When Ba2 O2 Sb3 Sr5 in I4/mmm is calculated with r²SCAN+rVV10, the plasma frequency is 1.57 eV, the rms Fermi velocity is 2.53 ×10⁵ m/s, the resistivity times mean free path is 61.8 ×10⁻¹⁶ Ω m², the lowest plasma frequency is 0.71 eV, the highest plasma frequency is 1.86 eV and the resistivity times mean free path along best axis is 44.8 ×10⁻¹⁶ Ω m².